Calculations on ordered MgIn0.5Ga2.5 (Pbam, #55) with r²SCAN yield an imaginary part of the interband dielectric function at 0.5 eV of 135, an imaginary part of the interband dielectric function at 0.75 eV of 143, an imaginary part of the interband dielectric function at 1 eV of 108, an imaginary part of the interband dielectric function at 1.25 eV of 64, an imaginary part of the interband dielectric function at 1.5 eV of 34 and an imaginary part of the interband dielectric function at 2 eV of 16.
Calculations on Na2CeBr6 (P-31c) with r²SCAN+rVV10 yield an enthalpy of formation of -1.77 eV/atom.
With r²SCAN, we obtain for Cs2AgZn(SCN)5 (Pmn2_1, #31) an electron effective mass along a of 1.0 m0, an electron mass parallel to the c-axis of 2.4 m0 and an electron effective mass along b of 3.1 m0.
Calculations on hexagonal Pd2Ge (P-62m) with r²SCAN yield an elastic stiffness C11 of 223 GPa, an elastic stiffness C12 of 152 GPa, an elastic stiffness C13 of 153 GPa, an elastic stiffness C33 of 172 GPa and an elastic stiffness C44 of 80.0 GPa.
Calculations on SrZn2AlGe (Imm2) with r²SCAN yield an unscreened Drude plasma frequency ħω_p of 4.65 eV, a lowest principal unscreened plasma frequency of 2.61 eV, an energy of the lowest-lying plasmon of 13.21 eV, a solar absorptance αs (opaque) of 46 %, a visible transmittance T_vis at a film thickness of 10 nm of 19 % and a width of the energy range where the principal components of Re ε differ in sign of 0.53 eV.
Calculations on SrZnO2 (P3_121, #152) with r²SCAN yield a density-of-states mass of conduction electrons of 0.38 m0, a 300 K effective density of conduction-band states NC of 5.9e+18 per cm³, an energy offset of the second conduction band from the first of 2.55 eV, a mh of 4.8 m0, a hole density-of-states effective mass of 6.0 m0 and a hole effective density of states (Nv) at 300 K of 3.7e+20 per cm³.
With r²SCAN+rVV10, we obtain for FrAmCl6 (R-3m, #166) an electric field gradient Vzz at Fr of -1.74 ×10²¹ V/m², an EFG asymmetry parameter η at the Fr site of 0.04, an electric field gradient Vzz at Cl of 11.3 ×10²¹ V/m², an EFG asymmetry parameter η at the Cl site of 0.16, a size of the Cl NMR quadrupolar coupling CQ of 22.3 MHz and a highest nuclear quadrupole resonance frequency of chlorine of 11.2 MHz.
With r²SCAN, we obtain for Ba2Zn4InSn3 (P-4m2) a density of states at the Fermi level of 0.27 per eV per atom.
Calculations on MnPd2Cu (Fm-3m) with r²SCAN yield a plasma energy ħω_p of 5.54 eV, a square root of the mean-square Fermi velocity of 9.04 ×10⁵ m/s, a ρ0λ product of 14.9 ×10⁻¹⁶ Ω m² and a degree of transport spin polarisation of 32 %.
Calculations on SrTeSe2 (Pm, #6) with r²SCAN+rVV10 yield a reflectance at a wavelength of 450 nm of 38 %, a reflectance at a wavelength of 550 nm of 36 %, a reflectance at a wavelength of 633 nm of 37 % and a reflectance at a wavelength of 650 nm of 38 %.
Calculations on Ti9W4Co (P6_3/mmc, #194) with r²SCAN yield a worst-axis ρ0λ of 33.4 ×10⁻¹⁶ Ω m².
With r²SCAN, we obtain for ordered Mg0.4Zn0.6 (Fdd2, #43) a worst-axis ρ0λ of 14.8 ×10⁻¹⁶ Ω m².